First-principles data

We ran HSE06-D3(BJ)//r²SCAN+rVV10 on the etch step (*Si)SiI3 + HF(g) → *SiH + SiI3F(g) (HF breaking the last Si-Si back bond) on Si(111), with one H on each top Si atom (1.15 nm² cell) (remark: not checked against measurements) and found that its adsorption energy before reaction (negative if bound) is -0.20 eV, its reaction energy (from the separated reactants to the separated products) is -0.29 eV, its reaction energy (from the separated reactants to the adsorbed products, before desorption) is -0.83 eV and its desorption energy of the gaseous product is 0.54 eV. When the etch step (*O)3Si(OSi(CH3)3) + H2O(g) → (*O)3Si(OH) + Si(CH3)3(OH)(g) (H2O replacing OSi(CH3)3) on amorphous SiO2 with 2.1 OSiMe3 and 2.1 OH per nm² (at the Si that starts bonded to O at 1.59, O at 1.61, O at 1.65 and O at 1.65 Å, whose 1.59 Å bond breaks, 1.45 nm² cell) is calculated with HSE06-D3(BJ)//r²SCAN+rVV10 with a CCSD(T) cluster correction (remark: not checked against measurements; one patch of a glass that a learned potential made; one site of one small amorphous model), the adsorption energy before reaction (negative if bound) is -0.29 eV, the reaction energy (from the separated reactants to the separated products) is 0.37 eV, the reaction energy (from the separated reactants to the adsorbed products, before desorption) is -0.17 eV and the desorption energy of the gaseous product is 0.54 eV. We ran rev-vdW-DF2//r²SCAN+rVV10 on the reaction O-AlMeCl* + H2O → O-AlCl(OH)* + CH4 (co-reactant's ligand exchange; following O-H* + AlMe2Cl → O-AlMeCl* + CH4; the grafted Al is bonded to one O and one OH of the surface) on hexagonal La<sub>2</sub>O<sub>3</sub>(0001) hydroxylated to 10.0 OH/nm² (1.20 nm² supercell) (remark: not checked against measurements) and found that its adsorption energy before reaction (negative if bound) is -0.79 eV, its reaction energy (from the separated reactants to the separated products) is -1.48 eV, its reaction energy (from the separated reactants to the separated products, at the best site found) is -1.53 eV, its reaction energy (from the separated reactants to the adsorbed products, before desorption) is -1.61 eV and its desorption energy of the gaseous product is 0.13 eV. We ran RPBE//r²SCAN+rVV10 on the reaction GeH3CH3(g) → GeH2CH3* + H* (dissociative adsorption) at the two atoms of one dimer (bare Ge and bare Ge) on clean Ge(001)-(2×1) (2.56 nm² supercell) (remark: not checked against measurements) and found that its adsorption energy before reaction (negative if bound) is 0.16 eV and its reaction energy (from the separated reactants to the product) is -0.93 eV. When the reaction O-H* + NbF5 → O-NbF4* + HF (first ligand exchange) on hydroxylated α-Al2O3(0001), with 15.3 bridging OH per nm² (1.37 nm² cell) is calculated with RPBE//r²SCAN+rVV10 (remark: not checked against measurements; includes a rearrangement of the surface; other bonds change too), the adsorption energy before reaction (negative if bound) is -0.43 eV. We ran rev-vdW-DF2//r²SCAN+rVV10 on the etch step (*Si)Si(OH)3 + H2O(g) → *SiH + Si(OH)4(g) (H2O breaking the last Si-Si back bond; once the site has reacted with 2 H2O) on Si0.5Ge0.5(100)-(2×1), with one H on each dimer atom (at the Si that starts bonded to O at 1.63, O at 1.64, O at 1.64 and Si at 2.35 Å, whose 2.35 Å bond breaks, 1.22 nm² cell) (remark: not checked against measurements; one random arrangement of the alloy) and found that its adsorption energy before reaction (negative if bound) is -0.42 eV. When the reaction O-H* + Ti(NMe2)4 → O-Ti(NMe2)3* + HNMe2 (first ligand exchange) on 4H-SiC(0001):OH (one OH per top Si) (0.98 nm² supercell) is calculated with r²SCAN+rVV10 (remark: not checked against measurements; on the hexagonally stacked one of this polytype's two terraces), the adsorption energy before reaction (negative if bound) is -0.74 eV, the reaction energy (from the separated reactants to the separated products) is -1.03 eV and the reaction energy (from the separated reactants to the adsorbed products, before desorption) is -0.81 eV. When the etch step (*N)3Si(NH2) + HCl(g) → (*N)3SiCl + NH3(g) (HCl replacing NH2) on a-Si<sub>3</sub>N<sub>4</sub> (NH<sub>2</sub> areal density = 4.3 nm⁻², NH areal density = 4.3 nm⁻²) (Si site with initial Si-N bond lengths of 1.73, 1.73, 1.79 and 1.79 Å, cleavage of the 1.73 Å bond, 1.16 nm² surface cell) is calculated with RPBE//r²SCAN+rVV10 (remark: not checked against measurements; a proton is already shared or passed in the adsorbed state; one patch of a glass that a learned potential made; one site of one small amorphous model; the surface is metastable, as it has a lower form), the adsorption energy before reaction (negative if bound) is -0.70 eV. We ran r²SCAN+rVV10 on the reaction C3H8(g) → CH(CH3)2* + H* (dissociative adsorption; CH(CH3)2 goes to the Al atom and H to the N atom) at two top atoms that face each other across a trough (bare Al and bare N) on bare AlN (10-10) surface (cell area 1.23 nm²) (remark: not checked against measurements) and found that its adsorption energy before reaction (negative if bound) is -0.61 eV and its reaction energy (from the separated reactants to the product) is -1.10 eV. We ran RPBE//r²SCAN+rVV10 on the reaction OH* + H2O2 → OOH* + H2O (surface group's replacement) on hydroxylated m-HfO<sub>2</sub>(-111) (2.3 terminal OH nm⁻², 2.3 bridging OH nm⁻²) (cell area 1.31 nm²) (remark: not checked against measurements; includes a rearrangement of the surface; the reference surface relaxed to a lower form; the surface rearranged as it relaxed) and found that its adsorption energy before reaction (negative if bound) is -0.75 eV. We ran r²SCAN+rVV10 on the etch step CH3Cl(g) → CH3 (on 1 Al) + Cl (on 1 Al and 2 Ni) (CH3Cl breaking its C-Cl bond) on (110)-oriented NiAl with a clean surface (0.92 nm² supercell) (remark: not checked against measurements) and found that its adsorption energy before reaction (negative if bound) is -0.35 eV, its reaction energy (from the separated reactants to the product) is -1.23 eV and its energy of the same dissociation (from the separated reactants to its lowest product found, which may be bonded otherwise than in the equation) is -1.44 eV. When the ligand transfer F* + BBr3 → Br* + BFBr2, which hands Br to a top Al atom (originally bonded to 6 F) on α-AlF3(01-12) at its sixfold site (1.92 nm² cell) is calculated with ωB97M-V//r²SCAN+rVV10 (remark: not checked against measurements), the adsorption energy before reaction (negative if bound) is -1.14 eV, the reaction energy (from the separated reactants to the separated products) is -0.38 eV, the reaction energy (from the separated reactants to the adsorbed products, before desorption) is -1.43 eV and the desorption energy of the gaseous product is 1.05 eV. When the reaction Ga(CH3)3(g) → Ga(CH3)2* + CH3* (dissociative adsorption; Ga(CH3)2 goes to the N atom and CH3 to the Sc atom) at two bonded surface atoms (bare Sc and bare N) on bare GaN(10-10) (1.32 nm² supercell) is calculated with r²SCAN+rVV10 (remark: not checked against measurements), the adsorption energy before reaction (negative if bound) is -2.30 eV. We ran r²SCAN+rVV10 on the ligand transfer F* + GaCl3 → Cl* + GaFCl2, which hands Cl to a top In atom (originally bonded to 3 O and 3 F) on fluorinated bixbyite In2O3(111), with 3.4 F per nm² (1.78 nm² cell) (remark: not checked against measurements; the reagent may bind far more strongly at the surface's O) and found that its adsorption energy before reaction (negative if bound) is -2.20 eV. When the etch step *TiCl3 + HCl(g) → *TiCl3-Cl + H (on 1 Cl) (HCl splitting its H-Cl bond; once the site has reacted with 3 HCl) on bare anatase TiO2(001) (1.28 nm² cell) is calculated with rev-vdW-DF2//r²SCAN+rVV10 (remark: not checked against measurements; the surface is metastable, as it has a lower form), the adsorption energy before reaction (negative if bound) is -0.35 eV. We ran rev-vdW-DF2//r²SCAN+rVV10 on the reaction Ga(C2H5)3(g) → Ga(C2H5)2* + C2H5* (dissociative adsorption; Ga(C2H5)2 goes to the Sb atom and C2H5 to the Al atom) at two bonded surface atoms (bare Al and bare Sb) on bare AlSb(110) (1.61 nm² supercell) (remark: not checked against measurements) and found that its adsorption energy before reaction (negative if bound) is -1.01 eV and its reaction energy (from the separated reactants to the product) is -1.53 eV. We ran r²SCAN+rVV10 on the ligand transfer F* + BBr3 → Br* + BFBr2, which hands Br to a top Zr atom (originally bonded to 5 F and 3 O) on fluorinated monoclinic ZrO2(-111), with 18.0 F per nm² (1.33 nm² cell) (remark: not checked against measurements; the starting site has a lower form; the surface is metastable, as it has a lower form) and found that its adsorption energy before reaction (negative if bound) is -0.48 eV, its reaction energy (from the separated reactants to the separated products) is -0.27 eV and its reaction energy (from the separated reactants to the adsorbed products, before desorption) is -0.16 eV.